First-principles data

Formula & Space group & Case & Method & Remark & Result \\
\hline
TlGa3S4 & I422 & - & r2SCAN & - & hole conductivity effective mass (directional harmonic mean) 0.617 m0 \\
Ba5Ta3NbO15 & P3m1 & - & r2SCAN & - & hole conductivity effective mass (directional harmonic mean) 1.540 m0; mixing enthalpy with respect to P-3m1 Ba5Ta4O15 and P-3m1 Ba5Nb4O15 -4.513 meV/atom \\
cesium tetrafluoroantimonate & C2 & - & PBEsol & doubtful & hole conductivity effective mass (directional harmonic mean) 4.763 m0 \\
Ba5SeS3Te & Cm & - & r2SCAN & doubtful & hole conductivity effective mass (directional harmonic mean) 0.592 m0 \\
tetragonal SrTiO3 & I4/mcm & - & mBEEF & doubtful & hole conductivity effective mass (directional harmonic mean) 1.278 m0 \\
Be3ZnTe2S2 & Cmm2 & - & r2SCAN & - & hole conductivity effective mass (directional harmonic mean) 0.339 m0; isotropic shear modulus μ (Hill approximation) 44.73 GPa; modulus of elasticity (Hill average) 111.0 GPa; max. Γ phonon freq. (computed cell) 570.2 1/cm; mixing enthalpy with respect to P-43m Be3ZnTe4 and P-43m Be3ZnS4 94.78 meV/atom; Hill-averaged Poisson ratio 0.240 \\
In2Ga2SSe3 & Pm & - & PBEsol+D3(BJ) & - & hole conductivity effective mass (directional harmonic mean) 0.264 m0 \\
Sr2NF & Fd-3m & - & r²SCAN+D4 & doubtful & hole conductivity effective mass (directional harmonic mean) 5.611 m0 \\
Al6PSb5 & Pmm2 & - & r2SCAN & - & hole conductivity effective mass (directional harmonic mean) 0.283 m0 \\
CsIBrF & I4/mmm & - & PBEsol+D3(BJ) & - & hole conductivity effective mass (directional harmonic mean) 1.828 m0 \\
palmierite-type K2PbMo2O8 & - & - & HSE06 & - & hole conductivity effective mass (directional harmonic mean) 0.999 m0 \\
SrCa5Se6 & C2/m & - & r2SCAN & - & hole conductivity effective mass (directional harmonic mean) 0.436 m0 \\
Cs2Pb2I3Br3 & Pmc21 & - & r2SCAN & - & hole conductivity effective mass (directional harmonic mean) 1.218 m0; mixing enthalpy with respect to Pnma CsPbBr3 and Pnma CsPbI3 12.31 meV/atom \\
Rb4KF5 & I4/m & - & PBEsol & doubtful & hole conductivity effective mass (directional harmonic mean) 2.659 m0 \\
KTl2AgH4 & Imm2 & - & LAK & - & hole conductivity effective mass (directional harmonic mean) 0.541 m0; median photon energy of the optical transitions 3.959 eV \\
K3ScH4F2 & P-1 & - & PBEsol & doubtful & hole conductivity effective mass (directional harmonic mean) 1.810 m0 \\
GaSi2GeC3N & Pm & - & LDA & - & hole conductivity effective mass (directional harmonic mean) 0.591 m0; mixing enthalpy with respect to Pm GaSi3C3N and Pm GaGe3C3N -13.36 meV/atom \\
AgZnPS3O & P1 & - & PBEsol & doubtful & hole conductivity effective mass (directional harmonic mean) 1.308 m0 \\
Y6LaSbO12 & R-3 & - & LAK & - & hole conductivity effective mass (directional harmonic mean) 1.912 m0 \\
lithium hexafluoroplumbate(IV) & P-31m & - & LDA & doubtful & hole conductivity effective mass (directional harmonic mean) 6.229 m0 \\
Sc2O2ClBr & Pmm2 & atomically thin sheet, thickness of 3 layers & r²SCAN+D3(BJ)-ATM & - & hole conductivity effective mass (directional harmonic mean) 1.142 m0 \\
La2GeI2 & P-3m1 & atomically thin sheet, 1 monolayer & r²SCAN+rVV10 & doubtful & hole conductivity effective mass (directional harmonic mean) 0.412 m0 \\
Zr3Pd3GeSi2 & Imm2 & - & optPBE-vdW & - & hole conductivity effective mass (directional harmonic mean) 0.567 m0; median photon energy of the optical transitions 2.842 eV \\
LiLuSTe & P3m1 & - & r²SCAN+D3(BJ)+SOC & - & hole conductivity effective mass (directional harmonic mean) 0.330 m0 \\
Rb10CuAuO4Te2 & I4/mmm & - & PBEsol & doubtful & hole conductivity effective mass (directional harmonic mean) 3.101 m0 \\
SnGeS3 & P21/c & sheet, 2 layers & r²SCAN+rVV10 & - & hole conductivity effective mass (directional harmonic mean) 0.691 m0 \\
Cd4HgSeTe4 & I-4 & - & r2SCAN & - & hole conductivity effective mass (directional harmonic mean) 0.173 m0; isotropic shear modulus μ (Hill approximation) 14.31 GPa; modulus of elasticity (Hill average) 38.61 GPa; elastic constant C11 58.21 GPa; elastic constant C12 32.62 GPa; elastic constant C13 37.00 GPa \\
Ba2SrCaSe2S2 & P2/m & - & r2SCAN & - & hole conductivity effective mass (directional harmonic mean) 0.571 m0; mixing enthalpy with respect to P2/m Ba2SrCaSe4 and P2/m Ba2SrCaS4 8.076 meV/atom \\
BaGeAs2 & I-42d & - & r²SCAN+D3(BJ)-ATM & - & hole conductivity effective mass (directional harmonic mean) 0.273 m0 \\
HfTi2SiO8 & Cmm2 & - & PBEsol & - & hole conductivity effective mass (directional harmonic mean) 2.235 m0 \\
BaSrSnTe3 & C2 & - & SOGGA & - & hole conductivity effective mass (directional harmonic mean) 0.639 m0 \\
HfTeSe4 & C2/m & - & rVV10 & - & hole conductivity effective mass (directional harmonic mean) 0.140 m0 \\